According to r2SCAN+rVV10, C$_{11}$H$_{13}$NO$_3$ [P2$_1$, #4] has a m$_e$* of 15.00 m_e.
At the DFT-r2SCAN level, LaPO$_4$ [Pnma, #62] shows a m$_e$* of 13.00 m_e.
According to DFT-r2SCAN, Na4Ge2S5 [P-1] has a m$_e$* of 0.83 m_e.
At the r2SCAN+U+rVV10 level, K$_3$MnIn$_3$Br$_8$ [R$\bar{3}$m, #166] shows a m$_e$* of 0.65 m_e.
At the r2SCAN+U+rVV10 level, KTiBr$_4$ [P$\bar{1}$, #2] shows a m$_e$* of 30.00 m_e.
At the DFT-r2SCAN level, Mg4V2O9 [P-3c1] shows a m$_e$* of 5.40 m_e.
According to r2SCAN+rVV10, KNaOsBr$_6$ [P$\bar{3}$1c, #163] has a m$_e$* of 19.00 m_e.
At the DFT-r2SCAN level, Li3Y2MnS6 [P-1] shows a m$_e$* of 1.40 m_e.
At the r2SCAN+rVV10 level, NaLaCdCl$_6$ [P$\bar{3}$1c, #163] shows a m$_e$* of 7.10 m_e.
At the DFT-r2SCAN level, Ga3BN4 [Cm] shows a m$_e$* of 0.28 m_e.
At the DFT-r2SCAN level, Tl$_2$TiF$_6$ [P$\bar{3}$m1, #164] shows a m$_e$* of 18.00 m_e.
According to r2SCAN+rVV10, C16H20N10O8Zn [P-1] has a m$_e$* of 40.00 m_e.